First-principles data

- orthorhombic LuMn4Si3 (No. 63), element: N: DFT-r2SCAN average binding energy per N atom in the voids 1.83 eV, volumetric swelling on nitrogen uptake 3.6 %, E_hull of the N-filled phase (that phase excluded from the hull) 161 meV per atom, absolute value of the volume change per inserted nitrogen atom 4 Å³